Simulation summary

(010) Ti3Pt2NiSi3 surface (Imm2, No. 44), 12.2 Å film by r²SCAN -> computed smallest direct gap 0.342 eV
Sc3RhIn3Sn2 (P-62m, No. 189) by HSE -> computed bandgap energy 0.00 eV
(11-20) HgGeSe surface (P3m1, No. 156), 3.9 Å film by HSE -> computed bandgap energy 1.54 eV
(101) VMo2B2 surface (P4/mbm, No. 127), 5.5 Å film by LDA -> D(E) averaged from about 0.2 eV below to about 0.2 eV above EF 0.580 states/eV per atom
Ga4BP4Sb, thin (11-20)-oriented layer, about 8 Å thick (on the ordered crystal's own axes), with As for the outermost P by GGA-PBEsol -> mean NN distance 2.274 angstrom, thickness between the outermost atoms 7.087 angstrom, first-neighbor distance from a substitutional site to the film's host atoms 2.400 angstrom
Cs4Cu2SbBi (Amm2), Mg substituting for Cu, 1 in 8 by HSE (remark: doubtful: the cells may be in different spin or electronic states, so their differences needn't come from the stated change) -> computed largest Eg near the Fermi energy 1.235 eV, computed energy of the lowest unoccupied state relative to the highest occupied state 0.000 eV
(110) CrIr surface (P4/mmm, No. 123), 13.1 Å film by r²SCAN (remark: doubtful: the run may have ended in a false, metastable or unconverged electronic or spin state) -> electron work function 4.92 eV
Bi5SbS3Te6, substitutional selenium impurity at the tellurium site (site 2 of 6) in a sheet, 1 in 12 by GGA-PBEsol (remark: doubtful) -> IP 5.18 eV